Computed values

Task: estimate the HSE06 + spin-orbit coupling result for p-type conduction in Ba<sub>3</sub>In<sub>2</sub>(PO<sub>4</sub>)<sub>4</sub> (space group #14) (remark: The holes are so heavy that they may hop rather than move in bands, which the calculation assumes).
Answer: maximum power factor per unit relaxation time (PF/τ) at 300 K 5.3 ×10¹⁰ W/(m K² s), maximum power factor per unit relaxation time (PF/τ) at 600 K 6.2 ×10¹⁰ W/(m K² s) and maximum power factor per unit relaxation time (PF/τ) at 900 K 6.5 ×10¹⁰ W/(m K² s)

Q: What does HSE06 + spin-orbit coupling give for free carriers (electrons) in YZnGe (space group #194)?
A: The maximum power factor per unit relaxation time (PF/τ) at 300 K is 1.0 ×10¹⁰ W/(m K² s).

Task: estimate the HSE06 + spin-orbit coupling result for holes in TlIn3S5 (space group C2/m).
Answer: maximum power factor per unit relaxation time (PF/τ) at 900 K 34 ×10¹⁰ W/(m K² s)

Q: What does r2SCAN + spin-orbit coupling give for free carriers (electrons) in Ba<sub>3</sub>SbBO<sub>3</sub> (space group #194)?
A: The maximum power factor per unit relaxation time (PF/τ) at 600 K is 42 ×10¹⁰ W/(m K² s) and the maximum power factor per unit relaxation time (PF/τ) at 900 K is 52 ×10¹⁰ W/(m K² s).

Task: estimate the r2SCAN + spin-orbit coupling result for p-type conduction in hexagonal GaS.
Answer: maximum power factor per unit relaxation time (PF/τ) at 900 K 30 ×10¹⁰ W/(m K² s)

Q: What does r2SCAN + spin-orbit coupling give for free carriers (electrons) in CdIn<sub>4</sub>Sb<sub>4</sub>Se (space group #160) (remark: The undoped crystal's own electrons and holes change the coefficient by 10 μV/K or more up to 10¹⁸ per cm³ at 300 K, up to 10¹⁸ at 600 K and up to 10¹⁹ at 900 K, and the second set's often at heavier doping and lower temperature too. Those values hang on the gap, and on giving electrons and holes the same relaxation time. r2SCAN can close a real gap. HSE06 gives these bands a gap of 0.09 eV)?
A: The maximum power factor per unit relaxation time (PF/τ) at 600 K is 3.3 ×10¹⁰ W/(m K² s) and the maximum power factor per unit relaxation time (PF/τ) at 900 K is 12 ×10¹⁰ W/(m K² s).

Q: What does HSE06 + spin-orbit coupling give for free carriers (electrons) in 14H-SiC (space group #156)?
A: The max. power factor/τ (Seebeck magnitude ≥ 100 μV/K, T = 300 K) is 6.5 ×10¹⁰ W/(m K² s).

Task: estimate the r2SCAN + spin-orbit coupling result for p-type conduction in CaSn<sub>2</sub>O<sub>5</sub> (space group #63).
Answer: maximum power factor per unit relaxation time (PF/τ) at 600 K 23 ×10¹⁰ W/(m K² s) and maximum power factor per unit relaxation time (PF/τ) at 900 K 24 ×10¹⁰ W/(m K² s)

Task: estimate the r2SCAN + spin-orbit coupling result for p-type conduction in C<sub>12</sub>H<sub>21</sub>N<sub>2</sub>NaS (space group #2) (remark: The holes are so heavy that they may hop rather than move in bands, which the calculation assumes).
Answer: maximum power factor per unit relaxation time (PF/τ) at 300 K 2.7 ×10¹⁰ W/(m K² s) and maximum power factor per unit relaxation time (PF/τ) at 600 K 2.0 ×10¹⁰ W/(m K² s)

Q: What does HSE06 + spin-orbit coupling give for electrons in SbAsTeSe2 (space group R3m)?
A: The maximum power factor per unit relaxation time (PF/τ) at 300 K is 6.0 ×10¹⁰ W/(m K² s), the maximum power factor per unit relaxation time (PF/τ) at 600 K is 34 ×10¹⁰ W/(m K² s) and the maximum power factor per unit relaxation time (PF/τ) at 900 K is 77 ×10¹⁰ W/(m K² s).

Task: estimate the r2SCAN + spin-orbit coupling result for free carriers (electrons) in Ag<sub>2</sub>In<sub>2</sub>GeSe<sub>6</sub> (space group #9) (remark: The undoped crystal's own electrons and holes change the coefficient by 10 μV/K or more up to 10¹⁸ per cm³ at 900 K, and the second set's often at heavier doping and lower temperature too. Those values hang on the gap, and on giving electrons and holes the same relaxation time. r2SCAN usually makes a gap too narrow. HSE06 gives these bands a gap of 1.34 eV).
Answer: max. power factor/τ (Seebeck magnitude ≥ 100 μV/K, T = 900 K) 8.6 ×10¹⁰ W/(m K² s)

Q: What does HSE06 + spin-orbit coupling give for holes in Ba3CaBi2O9 (space group P-3m1)?
A: The maximum power factor per unit relaxation time (PF/τ) at 300 K is 31 ×10¹⁰ W/(m K² s), the maximum power factor per unit relaxation time (PF/τ) at 600 K is 53 ×10¹⁰ W/(m K² s) and the maximum power factor per unit relaxation time (PF/τ) at 900 K is 61 ×10¹⁰ W/(m K² s).